First-principles data

DFT-PBEsol run on NbVO5 [Pnma], Mn substituting for Nb, 1 in 4 finished: total spin moment m_s of the cell = 2 Bohr magnetons, maximum local spin moment = 1.684 Bohr magnetons
DFT (r2SCAN) run on Zr5Ti5Ge6 [Amm2] finished: density of states N(E) averaged over approximately E_F ± 0.4 eV = 0.585 states/eV per atom
DFT (r2SCAN) run on Y₃TiFe₈ [Cm], Al_Fe defect (site 2 of 4), 1 out of 24 (remark: doubtful) finished: cell length a = 8.895 Å, lattice constant b = 5.133 Å, unit-cell parameter c = 8.907 Å, average distance from the dopant site to its 6 nearest neighbors = 2.665 Å, relative variation of the volume per atom = 1.004 %
DFT-PBEsol run on Sc4PdNi3 [R-3m], (10-10) surface, 6.5 Å film finished: work function φ = 3.40 eV
r2SCAN+D3(BJ)-ATM run on Ca₂Zn₇Ga [P-4m2], neutral Gaᵢ defect, 30-site supercell, all Δμ = 0 relative to the elemental phases (remark: doubtful: it includes the strain energy of another functional's geometry) finished: energy of formation = 1.31 eV
r2SCAN+rVV10 run on Rb2PdSSe [Imm2], (100) surface, 7.4 Å film finished: calculated lowest direct bandgap = 0.754 eV
DFT-PBEsol run on Sc₈SeS₅ [Immm] finished: density of states N(E) averaged over approximately E_F ± 0.4 eV = 0.553 states/eV per atom, energy of mixing ΔE_mix (reference states: Sc₄S₃ and Sc₄Se₃, both in space group Cmmm) = 2.577 meV/atom
RPA@r2SCAN run on HfZrSe2H4 [Pm] finished: energy of mixing ΔE_mix (reference states: HfSeH₂ and ZrSeH₂, both in space group R3m) = 2.245 meV/atom
DFT-PBEsol run on SrMgSe₂ [R-3m], La_Sr defect, 1 out of 7 (remark: doubtful) finished: total spin moment m_s of the cell = 0.331 Bohr magnetons, maximum local spin moment = 0.064 Bohr magnetons
DFT (r2SCAN) run on Ta5RhPt4 [P4/mmm], (110) surface, 7.9 Å film finished: mean distance to the closest neighbouring atom = 2.741 Å, film thickness measured between the outermost atomic centers = 6.044 Å, separation of the closest pair of atoms = 2.656 Å
DFT (LDA) run on ZnNi₂Se₄ [I4₁/amd], Ga_Zn defect, 1 out of 4 (remark: doubtful: it includes the strain energy of another functional's geometry) finished: substitutional energy = -0.06 eV
DFT (r2SCAN) run on Hf2ZrO [C2] finished: calculated bandgap energy = 0.00 eV
hybrid DFT (HSE06) run on PdAu3 [Pmm2], neutral Pd vacancy, 32-atom cell finished: density of states N(E) averaged over approximately E_F ± 0.4 eV = 0.250 states/eV per atom
hybrid DFT (HSE06) run on Zn₃Se₂Te [P3m1], neutral Se_Te defect, periodic cell with 24 atoms finished: calculated maximum gap around the Fermi energy = 1.688 eV, calculated HOMO-LUMO energy gap ΔE_HL = 1.688 eV
DFT (LDA) run on Bi4Sb2SeTe8 [Cm], sheet, 1 layer (remark: doubtful) finished: EA = 4.55 eV
hybrid DFT (HSE06) run on TaNbGe(001) surface [Pnma], 12.7 Å slab (remark: doubtful: it includes the strain energy of another functional's geometry) finished: surface energy = 2.44 J/m^2
r2SCAN+D3(BJ) run on Sn2SSe3 [P-1], sheet, 1 layer finished: cleavage energy = 0.27 J/m^2
DFT (LDA) run on CdHg₂S₂Se [C2], neutral V_Se defect, 24-site supercell, all Δμ = 0 relative to the elemental phases (remark: doubtful: it includes the strain energy of another functional's geometry) finished: energy of formation = 1.33 eV
hybrid DFT (HSE06) run on PtNiCu₃(110) surface [Imm2], 6.3 Å slab finished: calculated bandgap energy = 0.00 eV
DFT (r2SCAN) run on Cu₂FeAlO₄(10-10) surface [P-3m1], 12.2 Å slab finished: net magnetization = 0.62 Bohr magnetons per atom
HSE06+D3(BJ) run on ZrTiTeSe2S [P2/m] finished: calculated bandgap energy = 0.00 eV
PET-OMat-S (machine-learned potential) run on Ta₂TiFe₃As₃ [Amm2] finished: Voigt–Reuss–Hill shear modulus = 74.55 GPa, VRH Young's modulus = 197.7 GPa, maximum phonon frequency at Γ (simulation cell) = 302.3 cm^-1, energy of mixing ΔE_mix (reference states: TiFeAs and TaFeAs, both in space group P-62m) = -7.581 meV/atom, Poisson's ratio ν_H in the Hill approximation = 0.326, longitudinal acoustic velocity (polycrystalline average) = 5.205 km/s
vdW-DF-cx run on potassium hexabromotellurate(IV) (K₂TeBr₆) [P2₁/c], S_Br defect (site 2 of 3), 1 out of 24 (remark: doubtful: it includes the strain energy of another functional's geometry) finished: substitutional energy = 2.38 eV
HSEsol run on NdRu₄Sb₁₂ [Im-3] finished: density of states N(E) averaged over approximately E_F ± 0.4 eV = 0.372 states/eV per atom, spin polarization near E_F = 1.78 %, maximum local spin moment = 3.158 Bohr magnetons
r2SCAN+SOC run on Ca₂Ag₄Zn₃Al [P-4m2], neutral V_Zn defect (5-fold site), periodic cell with 30 atoms finished: density of states N(E) averaged over approximately E_F ± 0.4 eV = 0.416 states/eV per atom
DFT (r2SCAN) run on K2AuMnBr6 [P-1] finished: maximum local spin moment = 3.971 Bohr magnetons
r2SCAN+D3(BJ) run on Sb₂Se [P-3m1] finished: cell length a = 4.177 Å, unit-cell parameter c = 17.19 Å
EV93 run on Sn₃GeSSe₇ [Cm] finished: calculated bandgap energy = 0.80 eV
r2SCAN+D3(BJ) run on Cd4ZnSe5 [R3m] finished: direction-averaged hole mass m_h (harmonic mean) = 0.252 m_0
hybrid DFT (HSE06) run on Pt₂AuCu₉ [P4/mmm], neutral Cu_Au defect, 48-site supercell, all Δμ = 0 relative to the elemental phases (remark: doubtful: it includes the strain energy of another functional's geometry) finished: energy of formation = 0.29 eV
hybrid DFT (HSE06) run on Ag₂MnCr₂S₆(010) surface [C2/m], 5.1 Å slab (remark: doubtful) finished: valence band maximum below the vacuum level = 5.65 eV
DFT-PBEsol run on TaMo10 [C2/m], neutral Ta-on-Mo antisite (site 3 of 5), 33-atom cell finished: density of states N(E) averaged over approximately E_F ± 0.4 eV = 0.564 states/eV per atom